Simulation summary

[r2SCAN+SOC] orthorhombic CdClCs2I3 in No. 71: hole-band spin splitting = 0.00 meV, spin-splitting parameter α of the valence band = 0.00 eV Å, conduction band spin-splitting energy = 0.00 meV, conduction-band spin-splitting coefficient α = 0.00 eV Å
[r2SCAN+SOC] rhombohedral Br8CdK3Rb3 in No. 166: hole-band spin splitting = 0.00 meV, spin-splitting parameter α of the valence band = 0.00 eV Å, conduction band spin-splitting energy = 0.00 meV, conduction-band spin-splitting coefficient α = 0.00 eV Å